DFT results

interfacial N-vacancy–H complex in the coherently strained Al0.25Ga0.75N/GaN(0001) heterostructure, 1.6 Å into the Al0.25Ga0.75N from interface 2, the N face, (000-1), of GaN against Al0.25Ga0.75N by HSE06 (remark: one site in one model; not checked against measurements) => binding energy (positive if bound) relative to interstitial H 5.0 Å into the Al0.25Ga0.75N (Fermi level at the CBM of GaN) 1.82 eV